r2SCAN meta-GGA gives niobium nitride [Fm$\bar{3}$m] (constant hydrostatic P = 8 GPa, tension ∥ [100], other σ$_{ij}$ relaxed, σ and ε referenced to the state under P alone) (remark: in r2SCAN the structure is unstable, or nearly so, even before it's strained) a length of the most stretched Nb–N bond at 0% tensile strain of 2.188 angstrom, a length of the most stretched Nb–N bond at 1% tensile strain of 2.210 angstrom, a length of the most stretched Nb–N bond at 2.5% tensile strain of 2.243 angstrom, a length of the most stretched Nb–N bond at 5% tensile strain of 2.298 angstrom, a length of the most stretched Nb–N bond at 7.5% tensile strain of 2.353 angstrom and a length of the most stretched Nb–N bond at 10% tensile strain of 2.407 angstrom.